When an O vacancy near the interface of amorphous SiO₂ on one-layer MoS₂ (4.1 Å into the amorphous SiO2 from interface 1, at a site bonded to 2 Si) is calculated with HSE06+D3(BJ) (remark: one site in one model; one charge is only metastable; includes a wider rearrangement of the stack; this method missed its lab check), the thermodynamic charge transition level ε(+2/0) relative to the valence band maximum of monolayer MoS₂ is -0.43 eV, the E_C − ε(+2/0) for monolayer MoS₂ is 2.55 eV, the defect level (+2/0) above E_V of a-SiO₂ is 2.29 eV and the separation between the amorphous SiO₂ conduction-band edge and the +2/0 trap level, E_C − E_t is 5.18 eV.